DFT results

DFT (r2SCAN) predicts that Ga13Sb8P5 [I-4, #82] has a bulk modulus of 63 GPa.